Within r2SCAN, pyrite-type PtN2 is found to have a cell volume per atom of 9 Å3/atom.
Within LDA, Be2SnGeP2As2 (space group C2) is found to have a theoretical lowest direct band-gap energy E_dir of 0.951 eV.
PbReF6 (space group R-3) was studied in MACE-MPA-0 (machine-learned potential), where its bulk modulus B0 equals 19 GPa.
Within LDA, LiCo2Ge (space group Fm-3m) is found to have a N(E) within ~0.2 eV of EF of 0.551 states/eV per atom, a mean Fermi speed of 3.942 10⁵ m/s, a G_Hill of 112.7 GPa, an E_VRH of 283.0 GPa, an elastic constant C11 of 301.9 GPa and an elastic constant C12 of 138.3 GPa.